First-principles data

At the r2SCAN level, substitutional antimony on the selenium site in zinc-blende ZnSe (F-43m) (net charge -1 e) shows a distance from Sb to Zn (the 4 nearest Zn) of 2.51 Å and a stretching force constant between Sb and Zn (the 4 nearest Zn) of 7.1 eV/Å².